dried amorphous SiO2, with strained, exposed Si and 1.4 free OH per nm², reaction O-H* + InMe3 → O-InMe2* + CH4 (first ligand exchange), in-plane supercell area of 1.45 nm² / r2SCAN+rVV10 (remark: one patch of a glass that a learned potential made) / zero-point vibrational energy (ZPVE) correction to the transition state energy with respect to the isolated reactants: -0.06 eV / zero-point energy correction to the reaction energy (separated reactants to separated products): 0.03 eV